Calculations on the dissociation step *CH2NH → *CH2 + *NH on the (10-11) facet of Ru with rev-vdW-DF2 (remark: this method missed its lab check) yield an activation energy from the adsorbed reactant of 1.21 eV and a transition-state energy referenced to the vapour-phase reactant of -1.23 eV.
Calculations on the reaction Hf* + F* + Al(CH3)3(g) → Hf(CH3)* + AlF(CH3)2(g) at a top Hf atom (originally bonded to already come out onto the surface, 6.3 Å from its site, and has 6 F) on fluorinated monoclinic HfO2(-111) surface at a F coverage of 18.3 nm⁻² (for a reconstructed variant of the surface, lateral cell area 1.31 nm²) with HSE06-D3(BJ)//r2SCAN+rVV10 (remark: not checked against measurements; the surface has many rebuilt forms, and lower ones may exist; the surface is metastable, as it has a lower form) yield a ΔE_rxn for the ligand-uptake step of 0.21 eV.
With RPBE + dilute-defect thermodynamics, we obtain for an Al vacancy (V_Al) in Ni2Al3 (space group P-3m1, #164) (Al site with multiplicity 1 and Wyckoff letter a) (remark: not checked against measurements) an effective defect formation energy in the stoichiometric compound at low temperature of 2.54 eV.
Calculations on substitutional C on the As site (C_As) in zinc blende GaAs (space group F-43m, #216) (defect charge -1, conc. 1E20 cm-3, temp. 300 K, relaxation-time approx., w/o free-carrier scattering) with HSE06 (partly with r2SCAN force constants) + T-matrix and Boltzmann transport (remark: the same calculation in r2SCAN missed its lab check on dopants that give free carriers; the defect's scattering is probably a little low) yield an upper cutoff frequency for 50% of the cumulative phonon thermal conductivity of 1.5 THz and a phonon mean free path Λ corresponding to a normalized cumulative thermal conductivity of 50% of 320 nm.
Calculations on an N atom (in C6H18HfN3; bonded to 2 C and Hf) of the adsorbed product of the step O-H* + Hf(NMe2)4 → O-Hf(NMe2)3* + HNMe2 on hydroxylated m-ZrO2(-111) at a bridging OH coverage of 4.5 nm⁻² (areal coverage of 0.75 per square nanometer) with r2SCAN ΔSCF on r2SCAN+rVV10 geometries (remark: its lab check passed, but had no case like this; the product may have lower forms) yield a N 1s binding energy (referenced to the vacuum level of the adsorbate-free surface, calibrated to one measured line) of 402.24 eV.
Calculations on a Zn atom (neighbours O at 1.86, 1.92 and 1.97 Å; nearest metal Zn at 2.84 Å; 1.97 Å from the defect) at an O vacancy (charge +1; the missing O was bonded to 1 Ga and 3 Zn; nearest metals Zn at 1.9 Å, Zn at 2.0 Å, Zn at 2.1 Å, Ga at 2.1 Å and Ga at 3.2 Å) in amorphous Ga-Zn-O with Ga:Zn = 1:1 with DFT (r2SCAN) (remark: not checked against measurements; a learned potential made the glass; the isotropic part lacks core polarization; this form is never the stable one in HSE06) yield a ⁶⁷Zn Fermi contact coupling constant of 41.1 MHz, a ⁶⁷Zn hyperfine coupling Axx (smallest-magnitude principal value) of 35.6 MHz, an intermediate-magnitude principal component of the zinc-67 hyperfine interaction of 38.8 MHz and a principal ⁶⁷Zn hyperfine coupling constant of largest magnitude of 49.0 MHz.
With hybrid DFT (HSE06), we obtain for a vacancy of O in hexagonal La2O3 (space group P-3m1) (charge +1, spin 1/2, on the O site with 6 La at a mean 2.73 Å, about D3d symmetry, nucleus: La with 6 O at 2.30 to 2.72 Å, with the most spin, mean of 6 alike) (remark: the isotropic part lacks core polarization) a ¹³⁹La Fermi contact hyperfine coupling of 124 MHz and a b(¹³⁹La) (A∥ = a_iso + 2b) of 21.4 MHz.
With HSE06 on r2SCAN geometries, we obtain for InP (space group F-43m) doped with 7.3×10²⁰ cm⁻³ S occupying 3.7% of the P sublattice (neutral dopants in a periodic supercell, lattice constants fixed at the undoped r2SCAN+rVV10 values, without SOC) (remark: not checked against measurements) a cell volume times rms matrix element of the dopant potential between conduction states separated by 0.62 Å⁻¹ and lying 0.83 eV from the band edge of 150 eV Å³.
Calculations on YPt2Si2 (space group P4/nmm, #129) (r2SCAN-relaxed structure) with r2SCAN with spin–orbit coupling + Boltzmann transport with a constant mean free path (remark: not checked against measurements) yield a transverse Lorentz-force magnetoresistance Δρ/ρ (mean over three axes, B × MFP = 100 T nm) of 1.9 %, a transverse Lorentz-force magnetoresistance Δρ/ρ (mean over three axes, B × MFP = 1000 T nm) of 50 %, an orbital magnetoresistance with field parallel to current (average of three axes, B times mean free path = 100 T nm) of 0.63 % and an orbital magnetoresistance with field parallel to current (average of three axes, B times mean free path = 1000 T nm) of 14 %.
With DFT (r2SCAN), we obtain for V_Ni at the Si-terminated (101) surface of MnP-type NiSi (topmost atoms moved to the most favorable positions found, as-cut periodicity retained) (remark: not checked against measurements; a lower path may exist; may depend on the cell's size; this form of the face wouldn't be stable in equilibrium) an attempt frequency ν0 (Vineyard) along [010] of 66 THz and a magnitude of the imaginary frequency at the saddle point, along [010] of 2.1 THz.
Calculations on He hopping between interstitial positions in alpha-quartz SiO2 (path: the lowest for long-range travel along one line, charge 0) with hybrid DFT (HSE06) (remark: an unconfirmed saddle; not checked against measurements) yield a lowest eigenvalue of the saddle-point elastic dipole tensor relative to the orientation-averaged ground state (positive for lattice expansion) of -1.4 eV, a middle principal value of the elastic dipole difference between the transition state and the orientational average of the ground state, positive for expansion of -0.3 eV and a highest principal value of the activation elastic dipole tensor (saddle point minus orientation-averaged ground state, positive for expansion) of 3.0 eV.
With B2GP-PLYP-D3(BJ)//ωB97X-D3(BJ), we obtain for gaseous ZrI2 (name: zirconium diiodide) (remark: not checked against measurements; a ground state's spin is unsure; probably a little low, as the bonds to iodine come out too short) a vertical electron detachment energy of the anion of 1.57 eV.
Calculations on Ti in an interstitial position (Ti_i) in ZnInGaO4 (space group R3m, #160) with DFT (r2SCAN) yield a closest titanium–oxygen distance, charge state +3 of 1.84 angstrom.
Calculations on (Mg, V) co-doped layered hexagonal AlN with 33.3% Mg and 16.7% V on the cation sites, layers held flat (relaxed lattice parameters and positions (zero stress), one Al24Mg16V8N48 SQS, no configurational averaging) with r2SCAN+rVV10 yield an ECN of Al of 4.6, a mean bond length of aluminum atoms of 1.956 angstrom, an ECN of V of 4.4, a mean bond length of vanadium atoms of 1.895 angstrom, an ECN of Mg of 4.8 and a mean bond length of magnesium atoms of 2.072 angstrom.
With a collision-limit estimate on ωB97M(2)//PBE0-D3(BJ), we obtain for the gas-phase reaction AlMe2(NiPr2) → AlMe2 + NiPr2 (remark: not checked against measurements) an upper bound on log10(k∞/s⁻¹) at 200 °C of -23.6, an upper bound on log10(k∞/s⁻¹) at 300 °C of -16.0 and an upper bound on log10(k∞/s⁻¹) at 400 °C of -10.7.
Calculations on Si substituting for Al at the Σ7 (321)[-111] symmetric tilt grain boundary in CsCl-type NiAl (1.09 solute atoms per nm²) with DFT (r2SCAN) yield a shortest Si–Ni interatomic distance of 2.29 angstrom, a shortest Si–Al interatomic distance of 2.64 angstrom, a silicon solute charge by Bader partitioning of -0.06 e and an expansion normal to the boundary relative to the clean boundary of -0.01 angstrom.
With ωB97M-V//ωB97X-D3(BJ), we obtain for gaseous RhCp(CO)(OH2) (name: aqua(carbonyl)(cyclopentadienyl)rhodium) (remark: not checked against measurements) a vertical ionization energy of 6.59 eV, an IE_ad of 6.22 eV, an EA (vertical) of 0.02 eV and an electron affinity (adiabatic, anion in loosely held pieces) of 1.16 eV.
With a collision-limit estimate on PBE0-D3(BJ), we obtain for the gas-phase reaction HfCl4(NCMe) → HfCl4 + MeCN (NCMe: acetonitrile) (remark: not checked against measurements) an upper bound on log10(k∞/s⁻¹) at 200 °C of 9.7, an upper bound on log10(k∞/s⁻¹) at 300 °C of 11.0 and an upper bound on log10(k∞/s⁻¹) at 400 °C of 11.9.
Calculations on a regular Zr-O bond near the interface of amorphous ZrO2 on amorphous SiO2 (2.1 Å into the amorphous ZrO2 from interface 1, total charge 0, reaction: Zr-O + H2O → Zr-OH + H-O) with HISS (remark: one path at one site in one model; the bonds that change differ from those named; an end point may not be fully relaxed; may include a change elsewhere in the stack; the path dips below its end; not checked against measurements) yield a total-energy change from initial to final state of 1.55 eV.
Calculations on the etch step (*N)2(*NH)SiF + HF(g) + NH3(g) → (*N)(*NH)SiF2 + *NH + NH3(g) (HF breaking the Si-N back bond (to *N), with NH3 as the proton's relay) on β-Si3N4(0001) with OH and NH coverages of 6.0 and 6.0 nm⁻² (A_cell = 1.50 nm²) with r2SCAN+rVV10 (remark: this method missed its lab check on barriers; the surface is metastable, as it has a lower form) yield a ΔE‡ relative to the adsorbed reactants of 1.04 eV, a TS energy relative to isolated reactants of -0.37 eV and a reverse barrier from the adsorbed products of 0.20 eV.
Calculations on interstitial H near the SiO2/Si0.5Ge0.5(001) interface, with the Si0.5Ge0.5 strained to Si (5.6 Å inside a-SiO2 from interface 1, coordinated by 1 O (q = +1) or 1 Si (q = -1)) with hybrid DFT (HSE06) (remark: one site in one model; shallow levels aren't counted; its depth differs with its charge) yield an equilibrium trap charge state with the Fermi level at Ev of Si0.5Ge0.5 of 1 e and a q(EF = E_CBM), Si0.5Ge0.5 of -1 e.
Calculations on randomly distributed C vacancies in TaC (space group Fm-3m, #225) (5.8 defects per 100 lattice sites, i.e. 12% of the C sublattice) with DFT (PBEsol) yield a typical dNN(C–C) of 3.11 angstrom, a typical separation of C from its nearest Ta neighbour of 2.18 angstrom and a typical dNN(Ta–Ta) of 3.07 angstrom.
With ωB97X-D3(BJ), we obtain for gaseous XeF3⁺ (singlet, cation of: xenon trifluoride) a shortest distance from the central xenon atom to a ligand fluorine atom of 1.830 angstrom, a maximum Xe–F distance (central atom to ligand) of 1.870 angstrom, a smallest F–Xe–F bond angle of 83 ° and a largest angle subtended at Xe by two F atoms of 167 °.
With r2SCAN+rVV10, we obtain for GaN:B (12.5 cat%), layered hexagonal structure with the layers fixed flat (relaxed lattice parameters and positions (zero stress), one Ga42B6N48 SQS, no configurational averaging) an ECN of Ga of 3.4, a mean bond length of gallium atoms of 1.904 angstrom, an ECN of B of 2.9, a mean bond length of boron atoms of 1.510 angstrom, an ECN of N of 2.7 and a mean bond length of nitrogen atoms of 1.776 angstrom.
Calculations on the reaction H* + H* → H2(g) (recombinative desorption) at neighbouring atoms of two dimers in one row (Si-H and Ge-H) on (2×1) phase of H-covered Si(001) (in-plane supercell area 2.36 nm²) with transition-state theory on r2SCAN+rVV10 (remark: this method missed its lab check on barriers) yield a log10 k (k in s⁻¹) at 400 °C of -0.7, a log10 k (k in s⁻¹) at 600 °C of 2.8, a log10 k (k in s⁻¹) at 800 °C of 4.9 and a log10 k (k in s⁻¹) at 1000 °C of 6.4.
With DFT-LDA, we obtain for wurtzite AlN containing 8.33 at.% lanthanum relative to total cations ((0001) thin film, in-plane biaxial strain -3%, one Al44La4N48 quasirandom supercell, homogeneous ferroelectric switching along the path through the planar h-BN-like configuration) (remark: not checked against measurements) an energy barrier to polarisation reversal, ΔEb of 581.5 meV per formula unit, an E_reversed − E_initial (dopants fixed in place) of 0.2 meV per formula unit and a Ps along c (ΔP/2) of 143.7 μC cm⁻².
Calculations on gaseous Ge(GeH3)Cl3 (name: trichloro(germyl)germane) with binary-encounter-Bethe (BEB) theory on Hartree-Fock orbitals with an ωB97M-V threshold (remark: not checked against measurements) yield a total electron-impact ionization cross section at 12 eV of 0.216 Å², a total electron-impact ionization cross section at 15 eV of 1.80 Å², a total electron-impact ionization cross section at 20 eV of 5.98 Å², a total electron-impact ionization cross section at 30 eV of 11.5 Å², a total electron-impact ionization cross section at 50 eV of 15.6 Å² and a total electron-impact ionization cross section at 70 eV of 16.1 Å².
Calculations on the gas-phase dissociative ionization e⁻ + CoCl2(tmeda) → CoCl(tmeda) + Cl⁺ + 2 e⁻ (tmeda: tetramethylethylenediamine) with PBE0-D3(BJ)//ωB97X-D3(BJ) (remark: not checked against measurements) yield a thermochemical reaction threshold ΔE(0 K) of 17.33 eV.
Calculations on a surface O atom (bonded to 4 Al; level with the adsorbate-free surface's top heavy atom) beside reacted SiI4 (split into I3Si (on Al and O) and I (on Al)) on bare (0001) surface of α-Al2O3 (areal coverage of 0.73 per square nanometer) with r2SCAN+rVV10 (remark: other products may be lower) yield a shortest O–Al bond length of 1.77 angstrom and a longest O–Al bond of 2.12 angstrom.
With DFT (PBEsol), we obtain for Ca2Ag7 (space group Cmcm, #63) (r2SCAN-relaxed structure, b < a < c) an average Fermi velocity of 7.07 ×10⁵ m/s.
Calculations on the reaction PH2(tBu) → PH(tBu)* + H* (opening one of the surface's Si-Si bonds; PH2(tBu) = (tert-butyl)phosphine) on Si(100)-(2×1):H with one H per dimer atom (in-plane cell area 1.18 nm²) with HSE06-D3(BJ)//r2SCAN+rVV10 (remark: r2SCAN+rVV10 missed its lab check on barriers) yield a transition-state energy relative to the adsorbed state of 1.06 eV and an ETS relative to the separated reactants of 0.61 eV.
Calculations on a Si atom (in Cl3Si; bonded to 3 Cl, and to O of the surface) of reacted SiCl4 (split into Cl3Si (on Ir and O) and Cl (on Ir)) on (111) surface of iridium with 25% of its fcc hollows occupied by oxygen in a 2×2 superstructure (areal coverage of 0.98 per square nanometer) with r2SCAN on r2SCAN+rVV10 geometries (remark: other products may be lower) yield a ground-state q_Bader(Si) of 2.97 e, a Bader atomic charge q(Si) in the core-hole final state, hole charge counted of 2.53 e and a change in adsorbate Bader electron population from the ground state to the core-hole state (overestimates electron transfer) of 0.67.